Calculated properties

At the PBE+D3(BJ) level, WMoSe₄ (Pmmn) (remark: doubtful) shows a m_e* of 0.75 m0. At the SevenNet-0+D3(BJ) (machine-learned potential) level, the (100) surface of FeTeSe (Pmn21) (7.4 Å film) shows a surface energy of 1.22 J/m^2.